DFT results

## cadmium(II) bromide, two-dimensional crystal, double layer, interlayer rotation 180°, Br–Br eclipsed across the interface
rev-vdW-DF2 results
bilayer binding energy: 0.120 J m⁻²

## Cu3NiPd2Pt2 (P4/mmm), 2/2 superlattice
SevenNet-0 (machine-learned potential) results
atomic volume: 13.8 Å³ per atom